r²SCAN run on monoclinic Ca3 Cu3 Pt1 (C2/m, No. 12) finished: plasma frequency = 3.34 eV, root-mean-square Fermi velocity = 5.38 ×10⁵ m/s, electrical resistivity times electron MFP = 25.3 ×10⁻¹⁶ Ω m², lowest free-carrier plasma energy = 2.83 eV, largest principal plasma frequency = 3.63 eV, ρ × λ (best axis) = 22.0 ×10⁻¹⁶ Ω m²
r2SCAN+rVV10 run on orthorhombic Al2 Sr1 Te4 (Cccm, No. 66) finished: formation energy per atom = -1.0 eV/atom
HSE run on monoclinic Cl4 Cs1 Tl1 Zn1 (P2_1/m, No. 11) finished: calculated energy band gap = 4.8 eV
r2SCAN+rVV10 run on monoclinic Br4 Np1 Tl1 (C2/c, No. 15) finished: Tl 6s orbital occupancy per atom = 2.0, Tl 6s-band center vs. VBM (occupied states) = -4.55 eV, Tl 6p orbital occupancy per atom = 0.8, Np 6d orbital occupancy per atom = 1.7, Np 5f orbital occupancy per atom = 4.2, Np 5f-band center vs. VBM (occupied states) = -0.38 eV